crystal; case; theory; remark; result
thermal (plasma-free) ALD of Rh on Rh(211), Rh(CH2CHCH2)(CO)2 + NH3 chemistry; doses: 10 Pa for 2 s then 100 Pa for 10 s, with 5 s purges; a mean-field microkinetic model on r²SCAN+rVV10//rev-vdW-DF2 (worse than guessing on published processes); "this model missed its lab check; every site acts as a step edge in the model; the precursor already loosens a ligand as it lands; the model has no sink for the precursor's carbon, so any that stays limits growth; the slab's lower magnetic state isn't used; self-limited growth, with solid C favoured"; net growth per cycle (GPC) of Rh at 300 °C 2.7 atoms/nm²
thermal atomic layer deposition of RhSi from cyclopentadienylrhodium dicarbonyl and then SiH3N(CH3)2 on the silicon-terminated RhSi(011) surface (MnP structure, b < a < c); doses: 10 Pa for 2 s then 100 Pa for 10 s, with 5 s purges; a mean-field microkinetic model on optB88-vdW//rev-vdW-DF2 (worse than guessing on published processes); "this model missed its lab check; the model has no sink for the precursor's carbon, so any that stays limits growth; self-limited growth, with solid C favoured"; "net growth per cycle (GPC) of Rh at 300 °C 1.5 atoms/nm²; net growth per cycle (GPC) of Si at 300 °C 2.0 atoms/nm²"